| Crystal | Space group | Case | Functional | Remark | Result |
|---|---|---|---|---|---|
| monoclinic hafnium dioxide | P2<sub>1</sub>/c | Nb-vacancy pair (NbHf–VO), charge +2, spin 1/2, on the O site with 3 Hf at a mean 2.08 Å, about C1 symmetry, nucleus: O with 1 Nb at 1.97 Å and 2 Hf at 2.12 to 2.17 Å, 1.97 Å from the atom with the most spin | HSE | - | ¹⁷O isotropic hyperfine coupling constant 2.54 MHz; ¹⁷O dipolar hyperfine coupling T (A∥ = a<sub>iso</sub> + 2T) -5.99 MHz; ¹⁷O NQCC -2.22 MHz; asymmetry parameter η 0.82; Voronoi spin population of the atom 0.055 electrons; site-projected net spin of p character (PAW sphere) 0.009 electrons |
| low quartz (silicon dioxide) | - | Mg-S pair (MgSi–SO), charge -1, spin 1/2, about C1 symmetry, nucleus: O with 1 Si at 1.57 Å and 1 Mg at 1.89 Å, 2.67 Å from the atom with the most spin | r2SCAN on HSE06 geometries | in a test radical the isotropic part was over 25% off the all-electron value | ¹⁷O isotropic hyperfine coupling constant -57.0 MHz; ¹⁷O dipolar hyperfine coupling T (A∥ = a<sub>iso</sub> + 2T) -23.1 MHz |
| monoclinic zirconium oxide | P2<sub>1</sub>/c | N-Nb pair (NO–NbZr), charge +1, spin 1/2, on the O site with 3 Zr at a mean 2.09 Å, about C1 symmetry, nucleus: O with 3 Zr at 2.19 to 2.28 Å and 1 Nb at 2.23 Å, 2.85 Å from the atom with the most spin | HSE | this charge is never the stable one | ¹⁷O isotropic hyperfine coupling constant -8.80 MHz; ¹⁷O dipolar hyperfine coupling T (A∥ = a<sub>iso</sub> + 2T) -3.95 MHz; ¹⁷O NQCC -1.78 MHz; asymmetry parameter η 0.48; Voronoi spin population of the atom 0.023 electrons; s-projected spin magnetization within the atom's PAW sphere 0.001 electrons |
| β-gallia | - | F-Fe pair (FO–FeGa), charge +1, spin 5/2, on the O site with 3 Ga at a mean 1.91 Å and the Ga site with 6 O at a mean 2.00 Å, about C1 symmetry, nucleus: O with 2 Ga at 1.84 to 1.85 Å and 1 Fe at 1.93 Å, 1.93 Å from the atom with the most spin | HSE | - | ¹⁷O isotropic hyperfine coupling constant -15.2 MHz; ¹⁷O dipolar hyperfine coupling T (A∥ = a<sub>iso</sub> + 2T) 1.75 MHz; ¹⁷O NQCC 5.72 MHz; asymmetry parameter η 0.15; Voronoi spin population of the atom 0.126 electrons; s-projected spin magnetization within the atom's PAW sphere 0.009 electrons |
| HZO | Pc | Sc-H pair (Sc<sub>Hf</sub>–H<sub>i</sub>), polar orthorhombic phase, Hf and Zr in alternate (001) planes, charge +1, spin 1/2, about C1 symmetry, nucleus: O with 1 Sc at 2.15 Å, 1 Hf at 2.26 Å and 1 Zr at 2.28 Å, with the most spin | PBEsol on HSE06 geometries | - | ¹⁷O isotropic hyperfine coupling constant -21.7 MHz; ¹⁷O dipolar hyperfine coupling T (A∥ = a<sub>iso</sub> + 2T) -81.5 MHz; ¹⁷O NQCC -8.30 MHz; Voronoi spin population of the atom 0.552 electrons |
| theta-Al2O3 | C2/m | N on O's site next to N on O's site, charge +1, spin 1/2, on the O site with 3 Al at a mean 1.79 Å and the O site with 3 Al at a mean 1.79 Å, about C2h symmetry, nucleus: O with 4 Al at 1.76 to 2.00 Å, 2.61 Å from the atom with the most spin, mean of 4 alike | HSE | this charge is never the stable one | ¹⁷O isotropic hyperfine coupling constant 2.10 MHz; ¹⁷O dipolar hyperfine coupling T (A∥ = a<sub>iso</sub> + 2T) -0.64 MHz; ¹⁷O NQCC 1.23 MHz; asymmetry parameter η 0.67; Voronoi spin population of the atom 0.002 electrons; site-projected net spin of p character (PAW sphere) 0.002 electrons |
| rock-salt magnesia | - | Sc-vacancy pair (ScMg–VMg), charge 0, spin 1/2, about Cs symmetry, nucleus: O with 5 Mg at 2.00 to 2.06 Å, 3.06 Å from the atom with the most spin, mean of 2 alike | r2SCAN on HSE06 geometries | HSE06, which gave the structure, may spread the hole too far; in a test radical the isotropic part was over 25% off the all-electron value | ¹⁷O isotropic hyperfine coupling constant -6.61 MHz; ¹⁷O dipolar hyperfine coupling T (A∥ = a<sub>iso</sub> + 2T) -9.01 MHz |
| HfSiO4 | I41/amd | La on Hf's site next to P on Si's site, charge +1, spin 1/2, about C2v symmetry, nucleus: O with 1 Si at 1.62 Å, 1 Hf at 2.20 Å and 1 La at 2.29 Å, 2.64 Å from the atom with the most spin, mean of 2 alike | r2SCAN on HSE06 geometries | not a gapped ground state in this method; in a test radical the isotropic part was over 25% off the all-electron value | ¹⁷O isotropic hyperfine coupling constant -17.3 MHz; ¹⁷O dipolar hyperfine coupling T (A∥ = a<sub>iso</sub> + 2T) -18.5 MHz |
| anatase TiO2 | I41/amd | Co on Ti's site, charge 0, spin 1/2, about C2v symmetry, nucleus: O with 3 Ti at 1.93 to 1.98 Å, 3.83 Å from the atom with the most spin, mean of 4 alike | PBEsol on HSE06 geometries | a lower, rearranged state exists | ¹⁷O isotropic hyperfine coupling constant -1.39 MHz; ¹⁷O dipolar hyperfine coupling T (A∥ = a<sub>iso</sub> + 2T) -1.95 MHz; ¹⁷O NQCC -0.88 MHz; Voronoi spin population of the atom 0.012 electrons |
| rutile germanium oxide | - | Cd dopant on a Ge site (CdGe), charge -1, spin 1/2, about D2h symmetry, nucleus: O with 2 Ge at 1.83 to 1.85 Å and 1 Cd at 2.07 Å, 2.07 Å from the atom with the most spin, mean of 4 alike | PBEsol on HSE06 geometries | - | ¹⁷O isotropic hyperfine coupling constant -27.9 MHz; ¹⁷O dipolar hyperfine coupling T (A∥ = a<sub>iso</sub> + 2T) -25.7 MHz; ¹⁷O NQCC 8.05 MHz; Voronoi spin population of the atom 0.156 electrons |
| cubic Y2O3 | Ia-3 | Zn on Y's site, charge +2, spin 3/2, on the Y site with 6 O at a mean 2.28 Å, about C3 symmetry, nucleus: O with 4 Y at 2.26 to 2.31 Å, 2.82 Å from the atom with the most spin, mean of 3 alike | DD-PBE0 on HSE06 geometries | a lower, rearranged state exists; the ground state is unsure | ¹⁷O isotropic hyperfine coupling constant -1.09 MHz; ¹⁷O dipolar hyperfine coupling T (A∥ = a<sub>iso</sub> + 2T) -1.58 MHz; ¹⁷O NQCC -0.79 MHz; Voronoi spin population of the atom 0.025 electrons |
| hexagonal La2O3 | P-3m1 | Sr on La's site next to interstitial H, charge -1, spin 1/2, about Cs symmetry, nucleus: O with 3 La at 2.32 to 2.41 Å, 1 Sr at 2.44 Å and 1 H at 2.47 Å, 2.47 Å from the atom with the most spin, mean of 2 alike | PBEsol on HSE06 geometries | this charge is never the stable one | ¹⁷O isotropic hyperfine coupling constant -8.83 MHz; ¹⁷O dipolar hyperfine coupling T (A∥ = a<sub>iso</sub> + 2T) -11.2 MHz; ¹⁷O NQCC 0.59 MHz; Voronoi spin population of the atom 0.069 electrons |